cubic La2O3, H_i / r2SCAN / Bader charge of the H atom in charge state +1: 0.55 e / Bader charge of the H atom in charge state -1: -0.65 e
HfCl4 adsorbed on bare rutile GeO2(110), coverage 0.93 per nm², intact / r²SCAN+rVV10 (remark: not checked against measurements; depends on the slab's thickness) / E_slab+ads − E_slab − E_ads,free: -2.31 eV
Br-covered RuAl(110) at a coverage of 8.0 Br atoms/nm², starting from the clean surface, reaction 1/2 Br2(g) → Br(surface), 1.00 nm² supercell / rev-vdW-DF2//r²SCAN+rVV10 (remark: r2SCAN+rVV10 missed its lab check; r2SCAN+rVV10's magnetism here may be an artefact) / mean reaction energy between zero coverage and this coverage: -1.97 eV / mean energy of reaction for raising the coverage from 4.0 per nm² to this value: -1.79 eV
the gas-phase dissociative ionization e⁻ + GeMe3(dmae) → GeMe2(dmae) + CH3⁺ + 2 e⁻, dmae: 2-dimethylaminoethoxo / ωB97M-V//ωB97X-D3(BJ) (remark: not checked against measurements) / thermodynamic threshold energy at 0 K: 13.07 eV
pristine Cu(111), reaction Ru(EtCp)2 → Ru(EtCp)* + EtCp* (Ru(EtCp)2 = bis(ethylcyclopentadienyl)ruthenium) at a full inhibitor layer of hexanethiol (bound by HexSH → C6H13S* + ½ H2; 6.1 per nm²), at a gas pressure of 10 Pa, in a 1.48 nm² simulation cell / transition-state theory on rev-vdW-DF2//r²SCAN+rVV10 (remark: not checked against measurements; from a constrained structure, not a true saddle; the final products' energy is unknown; the inhibitors move aside, over an unknown barrier; with estimated vibrations) / lg(r_net / s⁻¹) per site, competing pathways excluded, T = 150 °C: -137.6 / lg(r_net / s⁻¹) per site, competing pathways excluded, T = 250 °C: -111.4 / lg(r_net / s⁻¹) per site, competing pathways excluded, T = 350 °C: -93.6
gaseous NClBr, name: bromochloronitrogen / B2GP-PLYP-D3(BJ)//ωB97X-D3(BJ) (remark: not checked against measurements) / vertical IP: 9.86 eV / adiabatic IP: 9.73 eV / vertical EA: 1.70 eV / electron affinity (adiabatic, anion in loosely held pieces): 2.29 eV / vertical detachment energy of the anion (weakly bound fragments): 3.67 eV
HfZrO4 [Pc], Co on Hf's site, net spin 3 μB at charge -2 and 2 μB at charge -3 / r2SCAN (remark: a real capture probably passes through an excited state; from an extrapolated curve; such barriers missed their lab check, and real ones can be far lower) / classical electron capture barrier at charge -2 from the configuration coordinate diagram: 0.16 eV / electron capture barrier from Marcus theory (initial charge state -2): 0.17 eV
Ba:ZrO2 in the antipolar Pbca phase, 3.12 cation% Ba, with compensating V_O on 1.56% of O sites, film constrained in plane to the (001) net of the polar phase, biaxially strained by 0%, own lowest-energy orientation, alloy modeled by one Zr31BaO63 SQS / HSE06 on r²SCAN+rVV10 geometries (remark: not checked against measurements) / theoretical bandgap (counting any defect levels): 5.3 eV
WSi2 [I4/mmm], free-standing 0.91 nm thick (110) film, 4 atomic layers / PBEsol on rescaled r²SCAN geometries (remark: not checked against measurements) / excess energy with respect to bulk at 0 K: 0.466 eV atom⁻¹ / excess energy normalized by the nominal surface area at 0 K: 2.53 J m-2
the gas-phase abstraction Al(CH3CH(CH3)O)(CH3)2 + OH → Al(CH3CH(CH2)O)(CH3)2 + H2O / transition-state theory with Eckart tunneling on PW6B95-D3(BJ)//ωB97X-D3(BJ) (remark: in ωB97M-V at 300 °C it's limited by collisions, so only an upper bound; overstated, as the saddle lies below the reactants; the pair may be trapped as a complex) / log₁₀ of the rate coefficient in cm³ molecule⁻¹ s⁻¹ at 100 °C in the high-pressure limit: -9.2 / log₁₀ of the rate coefficient in cm³ molecule⁻¹ s⁻¹ at 200 °C in the high-pressure limit: -9.2 / log₁₀ of the rate coefficient in cm³ molecule⁻¹ s⁻¹ at 300 °C in the high-pressure limit: -9.1 / log₁₀ of the rate coefficient in cm³ molecule⁻¹ s⁻¹ at 400 °C in the high-pressure limit: -9.1
F-terminated α-cristobalite SiO2(101) (4.9 F nm⁻²), etch step (*O)2SiF2 + CF4(g) → (*O)SiF3 + *OCF3 (CF4 breaking the Si-O back bond; once the site has reacted with 1 HF), cell area 1.63 nm² / HSE06-D3(BJ)//r²SCAN+rVV10 with a ωB97M-V cluster correction (remark: not checked against measurements) / E_ads of the reactant (negative if bound): -0.17 eV / E(product) − E(separated reactants): 0.65 eV
aqueous cleavage of the In-O bond of In(OH)2(H2O)-OGa(OH)2(H2O) (a cluster model of an oxide of In, Ga, Zn or Sn, such as IGZO or ITO) by F⁻, 3 additional explicit waters, etchant concentration 1 mol/L, via initial coordination of the entering group to the metal / r²SCAN-D4/SMD//B3LYP-D4 (remark: this method missed its lab check; the metal has fewer neighbors than in many solids, so may react far more easily than its film; the metal may hold too few waters; ωB97M-V's barriers on metals are below measured ones; forms with a further bridge, which can be much lower, were left out) / ΔG‡(25 °C, largest rise from reactants or any earlier minimum): 28.1 kJ/mol / lg(k/s⁻¹) per bond from Eyring theory at 25 °C and c(etchant) = 1 mol/L: 7.9
gas-phase ion-pair formation e⁻ + BCl2(OiPr) → BCl2⁻ + OiPr⁺ (rearranged) + e⁻ / B2GP-PLYP-D3(BJ)//ωB97X-D3(BJ) (remark: not checked against measurements) / thermodynamic threshold energy at 0 K: 10.27 eV
amorphous HfO2 surface with an OH density of 6.7 nm⁻², FC6H4NH2 adsorbed, surface cell area 1.19 nm² / r²SCAN+rVV10 (remark: one patch of a glass that a learned potential made) / change in surface dipole moment per simulation cell upon adsorption (positive when its positive end faces outward): 0.17 e Å / zero-point energy correction to the adsorption energy: 0.08 eV / adsorption entropy from harmonic vibrational frequencies at 250 °C and 1 bar: -197 J/(mol K)
the gas-phase ligand exchange BCl3 + BH3 → BHCl2 + BH2Cl / ωB97X-D3(BJ) / reaction entropy change ΔS at 298 K and a pressure of 1 bar: 24.5 J/(mol K) / reaction zero-point energy change ΔE_ZPE: 5.7 kJ/mol
gas-phase ligand exchange Ru(Me-amd)2(CO)2 + BH3 → RuH(Me-amd)(CO)2 + BH2N(C(CH3)(NCH3))(CH3), Me-amd: N,N'-dimethylacetamidinate / ωB97M-V//ωB97X-D3(BJ) (remark: not checked against measurements) / TS enthalpy at 298 K relative to separated reactants (singlet pathway, step 2 of 2): -82.1 kJ/mol
the gas-phase dissociative ionization e⁻ + RuO2(OH) → RuO(OH) + O⁺ + 2 e⁻ / B2GP-PLYP-D3(BJ)//ωB97X-D3(BJ) (remark: not checked against measurements; a ground state's spin is unsure) / thermodynamic threshold energy at 0 K: 18.71 eV
TaCl5 adsorbed on the bare (0001) facet of Co, molecular adsorption, coverage 1.19 nm⁻² / rev-vdW-DF2 / shortest Ta(adsorbate)-Co(surface) bond length: 2.40 Å
(0001) surface of β-Si3N4 bearing 6.0 NH2 and 6.0 NH per square nanometer, band of the skeletal bend at N bonded to two C and Hf (mixed with the skeletal bend at Hf bonded to five N; 3 modes per cell) at the reacting site after the step N-H* + Hf(NEtMe)4 → N-Hf(NEtMe)3* + HNEtMe, 1.5 nm² surface cell / r²SCAN+rVV10 (remark: such values missed their lab check in r2SCAN+rVV10; the product may have lower forms) / harmonic vibrational frequency (intensity-weighted average): 432 1/cm / ν̃_harm with H replaced by ²H: 380 1/cm
gas-phase proton-transfer reaction HfI4 + HCl → HfClI3 + HI / PW6B95-D3(BJ)//ωB97X-D3(BJ) (remark: the same calculation in ωB97M-V missed its lab check on transition metals' reaction enthalpies) / enthalpy of reaction at 298 K: -12.7 kJ/mol
alpha-CaF2, B_Ca / HSE06 (remark: a charge may not be stable; the host's gap may be too narrow; this method missed its lab check) / trap level Et − Ev (−3/−2): 9.33 eV / trap depth Ec − Et (−3/−2): 0.11 eV
glassy Al2O3, one N2 molecule, bottleneck of one cell, d(center–nearest atom) = 1.42 Å in the unperturbed host, guest–host d_min = 1.99 Å for N···Al / r²SCAN+rVV10 (remark: a learned potential made the glass; bonds of the glass change; for the intact gas, which may also react with the glass; one of the path's saddles is unconfirmed, so the barrier may be too low; a lower path may be missing) / site-to-site jump distance across the barrier: 1.0 Å / max net atomic shift over the hop (glass atoms only): 1.8 Å / energy barrier for that single jump from its higher-energy side at coarser settings: 0.82 eV / diffusion barrier of that individual hop from its more stable site, with coarser settings: 1.24 eV
amorphous InGaZnO4 of low density (5.53 g/cm³), O atom (bonded to 2 In and 1 Ga; 2.59 Å from the defect) at an O vacancy (charge +2; the missing O was bonded to 1 In and 2 Ga; nearest metals In at 2.1 Å, Ga at 2.6 Å, Ga at 2.6 Å, In at 3.3 Å and Zn at 3.4 Å) / r2SCAN (remark: such values missed their lab check; a learned potential made the glass) / ¹⁷O QCC (C_Q): -3.26 MHz / quadrupolar asymmetry parameter ηQ: 0.85
gaseous YI2(OH), name: hydroxodiiodoyttrium / binary-encounter-Bethe (BEB) theory on Hartree-Fock orbitals with an ωB97M-V threshold (remark: not checked against measurements; Hartree-Fock's electronic state may differ from DFT's) / peak electron-impact total ionization cross section (TICS): 16.3 Å² / electron energy at the ionization cross section maximum: 58 eV
Pca2₁ HfO2 with 12.5% Y on cation sites and 6.25% F on anion sites, stress-free, one SQS (Hf28Y4O60F4), homogeneous switching, polar layers become spacers and spacers become polar / r²SCAN+rVV10 (remark: another path to the same state is lower) / volume per cation site (TS): 36.05 Å³ / theoretical bandgap (at the transition state): 5.3 eV
gaseous CuF(vtms), name: fluoro(vinyltrimethylsilane)copper / binary-encounter-Bethe (BEB) theory on Hartree-Fock orbitals with an ωB97M-V threshold (remark: not checked against measurements; its ionization threshold is unsure; Hartree-Fock's electronic state may differ from DFT's) / electron-impact ionisation rate coefficient for Maxwellian electrons at kT = 2 eV: 2e-16 m³/s / electron-impact ionisation rate coefficient for Maxwellian electrons at kT = 3 eV: 2e-15 m³/s / electron-impact ionisation rate coefficient for Maxwellian electrons at kT = 5 eV: 1.6e-14 m³/s / electron-impact ionisation rate coefficient for Maxwellian electrons at kT = 10 eV: 1e-13 m³/s
amorphous In-Ga-Zn oxide (In:Ga:Zn = 1:3:6), Zn atom (neighbours O at 1.92, 2.03 and 2.06 Å; H at 1.70 Å; nearest metal Zn at 3.16 Å; 1.7 Å from the defect) at an O vacancy holding one H (charge 0; as H on metal; the missing O was bonded to 4 Zn; nearest metals Zn at 2.0 Å, Zn at 2.0 Å, Zn at 2.0 Å, Zn at 2.2 Å and Zn at 3.2 Å) / LAK on r²SCAN geometries (remark: a learned potential made the glass; it may ionize in a larger cell; this form is never the stable one in HSE06) / atomic s spin population ρs in the PAW sphere: 0.007 electrons / p component of the local spin magnetization in the PAW sphere: 0.009 electrons / d-projected spin population within the atomic PAW sphere: 0.004 electrons
pristine Mo(110), reaction [CH3S]* + Mo(CO)6 → [CH3S]Mo(CO)5* + CO at a full inhibitor layer of methanethiol (bound by MeSH → CH3S* + ½ H2; 7.8 per nm²), less one molecule per cell,, surface cell area 1.54 nm² / optB88-vdW//r²SCAN+rVV10 (remark: not checked against measurements; the top may be a constrained point on the way into the layer) / transition-state level, with the zero of energy at the separated reactants: 0.53 eV
F-43m InAs host with germanium incorporated at 3.12% of the indium lattice positions (5.6×10²⁰ cm⁻³), without spin-orbit coupling, r2SCAN+rVV10 cell size and shape kept as before doping, periodically spaced neutral dopants / HSE06 on r²SCAN geometries (remark: this method missed its lab check) / theoretical ΔEg (undoped host, same electron density, jellium background): -0.036 eV
a-In-Zn-O (cation ratio In:Zn = 1:5), H atom (neighbours Zn at 1.67 Å (which has 4 O), Zn at 1.73 Å (4 O); nearest O at 2.18 and 2.38 Å) with the most spin in its sphere at interstitial H (charge 0; as H on metal; nearest metals Zn at 1.7 Å, Zn at 1.7 Å, Zn at 2.6 Å, Zn at 2.8 Å and Zn at 2.9 Å) / HSE06 on r²SCAN geometries (remark: a learned potential made the glass; this form is never the stable one in HSE06) / Fermi contact term of the ¹H hyperfine interaction: 788 MHz / weakest principal hyperfine coupling to the hydrogen-1 nucleus: 787 MHz / principal hyperfine parameter Aii of ¹H (second largest in magnitude): 788 MHz / A_max(¹H) (hyperfine principal value of largest magnitude): 791 MHz
a vacancy of Ba paired with a vacancy of O at the 180° domain wall on (100) in tetragonal BaTiO3, with a and b clamped to SrTiO3, charge 0, defect at (0, 0, 0) and (-0.5, -0.5, 0) of the non-polar parent's cell, one defect per 65 Å² of wall / r²SCAN on r²SCAN+rVV10 geometries (remark: not checked against measurements; the defect partly reverses its neighbours) / defect binding energy at the domain wall, where positive values favour binding: 0.052 eV / abs(ΔE) between the two domains: 0.000 eV
gaseous FeCpMe(CO), name: carbonyl(cyclopentadienyl)(methyl)iron / B2GP-PLYP-D3(BJ)//ωB97X-D3(BJ) (remark: the singlet is spin-contaminated, so the true gap is probably about twice this) / relative electronic energy of the singlet (triplet = 0): 0.54 eV